Computed values

Formula & System & Method & Remark & Equivalent single-line IR intensity of the bleach (peak-height basis, per cell) [km/mol] \\
\hline
amorphous InGaZnO4 slab bearing 6.9 OH per square nanometer of surface & loss peak (mostly the O-H stretch of weakly hydrogen-bonded OH bonded to Ga and In) in the infrared difference spectrum (after less before, reacting groups only, field normal to the surface, 20 cm-1 line width) of the step O-H* + O-Si(SiCl3)Cl2* → (O)2Si(SiCl3)Cl* + HCl (earlier: Si2Cl6 binds at O-H and loses Cl as HCl; SiCl3 = trichlorosilyl), simulation cell of 1.2 nm² & r2SCAN+rVV10 & not checked against measurements; one small patch, and a learned potential made the glass; the product may have lower forms & 33 \\
low-cristobalite SiO2(101) (single-silanol coverage: 4.9 nm⁻²) & loss peak (mostly the umbrella of CH3 bonded to Si) in the infrared difference spectrum (after less before, reacting groups only, field normal to the surface, 20 cm-1 line width) of the step O-SiMe3* + ZrCl4 → O-ZrCl3* + SiMe3Cl (earlier: SiMe3(NMe2) binds at O-H and loses NMe2 as HNMe2), simulation cell of 1.6 nm² & r2SCAN+rVV10 & not checked against measurements; the product may have lower forms & 15 \\